{"formula": "Ba3Zn", "sg": "Pnma", "xc": "DFT-r2SCAN", "mean atoms-in-molecules (AIM) basin volume for Ba [Å^3]": 48.0, "mean atoms-in-molecules (AIM) basin volume for Zn [Å^3]": 54.0}
{"formula": "orthorhombic Fe2Pt3Al intermetallic", "sg": "Cmmm, orthorhombic", "xc": "DFT-r2SCAN", "magnetic moment [μB per atom]": 1.19}
{"formula": "BaSr3Ca12", "sg": "P4/mmm", "xc": "DFT-r2SCAN", "atomic volume [Å³/atom]": 46.9}
{"formula": "tetragonal lanthanum rhodium antimonide LaRhSb", "sg": "I4_1md, tetragonal", "case": "Sb-121 Mossbauer data", "xc": "r2SCAN+rVV10", "δ_IS (Sb, rel. to InSb) [mm/s]": 1.87, "Sb quadrupole coupling constant [mm/s]": -1.47, "V_zz(Sb) [×10²¹ V/m²]": 3.35, "antimony electric field gradient (EFG) asymmetry parameter": 0.77}
{"formula": "orthorhombic strontium calcium magnesium phosphide SrCaMgP2", "sg": "Cmc2_1, orthorhombic", "xc": "r2SCAN+rVV10", "pressure coefficient of the band gap dE_g/dP [meV/GPa]": -83.2, "computed volumetric deformation potential of the energy gap [eV]": 3.92, "computed direct band gap deformation potential ∂E_g,dir/∂ln V [eV]": 3.14, "bulk modulus B [GPa]": 47.2}
{"formula": "monoclinic B1 Cs1 O11 P2 Zn4", "sg": "P2_1/m, monoclinic", "xc": "DFT-r2SCAN", "mean atoms-in-molecules (AIM) basin volume for Cs [Å^3]": 38.2, "mean atoms-in-molecules (AIM) basin volume for Zn [Å^3]": 11.0, "mean atoms-in-molecules (AIM) basin volume for B [Å^3]": 1.8, "mean atoms-in-molecules (AIM) basin volume for P [Å^3]": 2.8, "mean atoms-in-molecules (AIM) basin volume for O [Å^3]": 17.0}
{"formula": "triclinic Mn3 O12 Se4", "sg": "P-1, triclinic", "xc": "r2SCAN+U+rVV10", "E_hull [meV atom⁻¹]": 42, "density [g cm⁻³]": 4.22}
{"formula": "tetragonal PdCuIn4 intermetallic", "sg": "P4/mmm, tetragonal", "xc": "DFT-r2SCAN", "position of the reflectivity dip [nm]": 600, "reflectance at the dip minimum [%]": 64}
{"formula": "monoclinic barium uranium sulfide Ba2U3S8", "sg": "C2/m, monoclinic", "xc": "DFT-HSE06", "computed E_gap [eV]": 2.03}
{"formula": "RbAgI3", "sg": "Cmc21", "xc": "r2SCAN+rVV10", "density of states at the Fermi level [per eV per atom]": 0.11}
{"formula": "monoclinic Ag2 H3 N11", "sg": "P2_1/c, monoclinic", "xc": "DFT-r2SCAN", "m_e* [m0]": 15.00}
{"formula": "NpTeCl", "sg": "Pmmn", "xc": "r2SCAN+rVV10 shifted to the HSE06 gap", "computed offset of the absorption onset above the band gap [eV]": 0.11, "absorption threshold for vertical transitions at α = 10 μm⁻¹ [eV]": 2.60, "direct absorption coefficient at 589 nm [per μm]": 0.00, "theoretical maximum power conversion efficiency of a 0.5 μm thick solar cell from direct absorption [%]": 17.6}
{"formula": "rhombohedral Cd1 Hg1 Po2", "sg": "R3m, rhombohedral", "xc": "DFT-HSE06", "computed E_gap [eV]": 0.00}
{"formula": "YMg4Rh5", "sg": "P4/mmm", "xc": "DFT-r2SCAN", "color coordinate L*": 79, "CIELAB a*": 0.00, "b* coordinate in CIELAB colour space": 7, "C*_ab": 7}
{"formula": "tetragonal La3PtIn11 intermetallic", "sg": "P4/mmm, tetragonal", "xc": "DFT-r2SCAN", "unscreened Drude plasma frequency ħω_p [eV]": 4.42, "minimum Drude plasma frequency over polarization directions [eV]": 2.87, "lowest plasmon energy [eV]": 11.85, "Q_LSP (−ε′/ε″) at 633 nm": 0.59, "solar absorptivity of the opaque material [%]": 31, "daylight transmittance of a 10 nm film [%]": 21}
{"formula": "orthorhombic lanthanum gold germanide La2Au3Ge", "sg": "Fmmm, orthorhombic", "xc": "DFT-r2SCAN", "DOS(E_F) (with SOC) [per eV per atom]": 0.57}